First-principles data

DFT-HSE06 gives tiemannite (mercuric selenide) a calculated VBM–CBM gap of 0.00 eV. As measured, it has a band gap of 0.0 eV (zero-gap material).